DFT results

Formula & Symmetry & Functional & Average electron effective mass [m0] \\
\hline
HfZrGe2O8 & I-4m2 & PBEsol & 0.47 \\